Computed values

Compound, Symmetry, System, Theory, Remark, Result
ε-HfH2, I4/mmm, dilute limit of Zn doping, r²SCAN, it replaces Hf; with a chemical potential of -0.38 eV for the replaced atom, E_sol relative to the pure solute element 2.83 eV
La6SiP4 (010) surface, Cmcm, 2 La termination above La, r2SCAN+rVV10, -, vacuum work function 3.06 eV